DFT results

PBEsol predicts that a random distribution of Ag on the Al sublattice of nickel monoaluminide in #221 (6.1 defects per 100 lattice sites, i.e. 12% of the Al sublattice) has a typical dNN(Ag–Ag) of 3.62 angstrom, a typical separation of Ag from its nearest Al neighbour of 2.78 angstrom, a typical separation of Ag from its nearest Ni neighbour of 2.55 angstrom, a typical dNN(Al–Al) of 2.84 angstrom, a typical separation of Al from its nearest Ni neighbour of 2.41 angstrom and a typical dNN(Ni–Ni) of 2.75 angstrom.